Simulation summary

[LAK] ThCr2Si2-type SrPd2Sb2 (I4/mmm), r2SCAN structure: average carrier speed at the Fermi level = 8.41 ×10⁵ m/s
[optB88-vdW//rev-vdW-DF2] reaction Rh(CH₂CHCH₂)(CH₂CHCH)* → Rh(CH₂CHCH₂)* + CH₂CHCH* on Si-terminated MnP-type RhSi(011) (axes b < a < c) (remark: the same calculation in rev-vdW-DF2 missed its lab check; the saddle has no imaginary mode on a rigid slab; the barrier may be too low, as DFT didn't follow the whole path): forward activation barrier from the adsorbed reactant = 0.43 eV
[HSE06] HfSiO₄ (hafnium silicate) (I4₁/amd, #141), silicon-on-hafnium antisite defect (Si_Hf), charge +2, spin 1, about C1 symmetry, nucleus: Si with 4 O at 1.57 to 1.67 Å, 3.29 Å from the atom with the most spin (remark: a lower, rearranged state exists): atomic spin population (Voronoi partitioning) = -0.014 electrons, atomic s spin population ρ_s (PAW sphere) = -0.003 electrons, p contribution to the site's PAW-sphere spin magnetisation = -0.010 electrons, integrated d spin density inside the atomic PAW sphere = -0.004 electrons
[scalar-relativistic Hartree-Fock] an isolated pair of neutral As and In atoms, lowest electronic state found, head-on collision, by centre-of-mass energy (remark: not checked against measurements): distance of closest approach r_0 at E = 1000 eV = 0.651 angstrom, distance of closest approach r_0 at E = 3000 eV = 0.4646 angstrom
[PBEsol ΔSCF on r2SCAN+rVV10 geometries] OH-terminated α-cristobalite SiO₂(101) bearing 4.9 single Si–OH groups per square nanometer, Mo atom (in CH3Cl3Mo; bonded to C and 3 Cl, and to O of the surface) of the adsorbed product of the step O-MoCl4* + AlMe3 → O-MoMeCl3* + AlMe2Cl (earlier: MoCl5 binds at O-H and loses Cl as HCl), adsorption density 0.61 nm⁻² (remark: not checked against measurements; the product may have lower forms; about the mean of a spin-split line; functionals disagree widely; less sure for a transition metal in a compound): core-level Mo 3d5/2 binding-energy shift (relative to Mo bonded to 6 C in gaseous hexacarbonylmolybdenum) = 2.67 eV
[r2SCAN+rVV10] a free-standing (010) film of 6 cation layers cut from monoclinic (P21/c) Hf0.5Zr0.5O2, Hf and Zr in alternate planes, with 3 H2O taken up on each face per 27 Å² cell (remark: not checked against measurements; some molecules are loosely bound and turn easily; sensitive to the arrangement of H; the k-mesh can miss a band edge): bulk-based electron affinity of the surface with the higher vacuum level = 1.52 eV, E_vac − E_CBM(bulk) at the face with the lower vacuum level = 1.45 eV
[r2SCAN-D4//ωB97X-D3(BJ)] gaseous n-C3F7I, name: heptafluoro-1-iodopropane (remark: this method's mean absolute error is over its lab check's limit): vertical ionization energy = 10.23 eV
[rev-vdW-DF2] one C atom filling a single Rh vacancy 4.3 Å beneath the Al/Rh-terminated (110) facet of RhAl, off-site relaxation of C: vertical position of C above the clean surface's outermost atoms = -3.50 angstrom, C displacement from the ideal lattice site = 1.15 angstrom, r(C–nearest Al) = 2.06 angstrom, r(C–nearest Rh) = 2.09 angstrom, net Bader charge of C = -2.00 e, maximum relaxation distance of any host atom = 0.27 angstrom
[PBEsol at r2SCAN's lattice] sapphire (alumina), hydrogen interstitial complexed with the hydrogen interstitial (Hᵢ–Hᵢ), charge 0, Ci symmetry, local vibrational mode: the highest of 5, mainly a stretch of H-H: harmonic frequency = 4438 1/cm
[r2SCAN] Σ83 (992)[1-10] symmetric tilt grain boundary in bcc Ta (remark: may depend on the cell's size): minimum Ta-Ta internuclear distance = 2.57 angstrom
[HSE06 on r2SCAN geometries] a-In–Ga–Zn–O with cation ratio In:Ga:Zn = 2:1:1, In atom (neighbours O at 2.03, 2.11, 2.13 and 2.38 Å; nearest metal In at 3.14 Å; 1.42 Å from the defect) with the most spin in its sphere at an O vacancy (charge +1; the missing O was bonded to 3 In and 1 Zn; nearest metals In at 1.4 Å, In at 2.5 Å, In at 2.6 Å, Zn at 2.6 Å and Zn at 3.6 Å) (remark: not checked against measurements; a learned potential made the glass; it may ionize in a larger cell; this method's Ga and In couplings were 30 to 70% too small in two measured radicals; the isotropic part lacks core polarization; this form is never the stable one in HSE06): isotropic part of the ¹¹⁵In hyperfine tensor = 4246 MHz, smallest-magnitude principal value of the ¹¹⁵In hyperfine tensor = 4189 MHz, ¹¹⁵In HFCC (intermediate-magnitude principal component) = 4193 MHz, largest-magnitude eigenvalue of the In-115 hyperfine matrix = 4356 MHz
[r2SCAN+rVV10//rev-vdW-DF2] SiClCH₃(ads) → SiCH₃(ads) + Cl(ads) on Si-terminated tetragonal WSi₂(112) (remark: not checked against measurements): reaction energy relative to isolated adsorbed species, without coadsorbate interactions = -0.32 eV